Simulation summary

crystal & system & functional & remark & IR intensity per cell with the field normal to the surface [km/mol] \\
\hline
α-cristobalite SiO2(101) surface with 4.9 single silanol groups per nm² & band of the rock of CH3 bonded to C (mixed with the rock of CH2 bonded to C and N; the 4th highest in wavenumber of 7 such; 3 modes per cell) at the reacting site after the step O-H* + Hf(NEt2)4 → O-Hf(NEt2)3* + HNEt2, cell area 1.6 nm² & rev-vdW-DF2 & not checked against measurements; the product may have lower forms & 1.6 \\